Calculated properties

Within PBEsol, Ir2Co5 (#166) (under biaxial strain of +0.75% in the (0001) plane) is found to have a magnetic moment per atom of 1.24 μB/atom.

Within N12, Sr2Os4GeP3 (#38) (under 3 GPa pressure) is found to have a D(E) averaged from about 0.2 eV below to about 0.2 eV above E_F of 0.374 states/eV per atom.

Within LDA, Ti3Cu (#221) (+1% biaxial (110) strain at constant perpendicular cell length) is found to have a D(E) averaged from about 0.2 eV below to about 0.2 eV above E_F of 1.687 states/eV per atom, a ⟨v_F⟩ of 1.666 10⁵ m/s, an energy relative to the unstrained structure of 2.581 meV per atom and an avg. in-plane stress (+ = tension) of 2.694 GPa.

KCl2 (#225) was studied in r2SCAN+D3(BJ), where its cell volume per atom equals 30.8 Å3/atom.

CsAuO (#139) was studied in CAM-B3LYP, where its stiffness matrix element C33 equals 41.42 GPa, its stiffness matrix element C44 equals 5.94 GPa, its ν (Hill average) equals 0.334, its speed of sound (longitudinal, polycrystalline) equals 2.344 km s⁻¹, its aggregate shear-wave velocity V_S equals 1.171 km s⁻¹ and its Debye temperature Θ_D from the average sound velocity equals 128.4 K.

Ru3CoAgAl4 (Fmm2) (+3.6% biaxial strain in the (001) plane, other dimensions held) was studied in PBEsol, where its magnetic moment per atom equals 0.27 μB/atom.

Within PET-OMat-S (machine-learned potential), FeCoPt (#62) is found to have an enthalpy of formation of -0.10 eV/atom.

Within PBEsol, MnFe2Pt2Pd5 (#99) (under biaxial strain of -2.4% in the (001) plane) is found to have a maximum local spin moment of 3.635 μB and an avg. in-plane stress (+ = tension) of -6.416 GPa.

Within PBEsol, CoNi7B4 (#35) is found to have an enthalpy of formation of -0.34 eV/atom.

TiSiSe (#129) was studied in PET-OMAD-S (machine-learned potential), where its G_H equals 78.76 GPa, its VRH Young's modulus equals 193.1 GPa, its stiffness matrix element C11 equals 219.5 GPa, its stiffness matrix element C12 equals 94.47 GPa, its stiffness matrix element C13 equals 74.51 GPa and its stiffness matrix element C33 equals 153.6 GPa.

Within PBEsol, Pd3Pt2Ni3 (#160) (constrained to the Fe3Pt2Ni3 lattice) is found to have a magnetic moment per atom of 0.40 μB/atom.

Within r2SCAN, europium trifluoride (#176) is found to have a D(E) averaged from about 0.2 eV below to about 0.2 eV above E_F of 1.700 states/eV per atom, a spin polarisation near the Fermi level of 100 % and a maximum local spin moment of 5.818 μB.